Computed values

Compound; Case; Theory; Remark; Isotropic part of the ⁷⁵As hyperfine interaction [MHz]; Axial hyperfine interaction parameter b for ⁷⁵As (where A∥ = a + 2b) [MHz]
zinc-blende gallium(III) arsenide; Ga on the As site, charge +1, spin 3/2, about Td symmetry, nucleus: As with 4 Ga at 2.45 Å, 6.95 Å from the atom with the most spin, mean of 12 alike; r²SCAN on HSE06 geometries; "the ground state is unsure; the isotropic part lacks core polarization; in a test radical the isotropic part was over 25% off the all-electron value"; 0.60; 0.50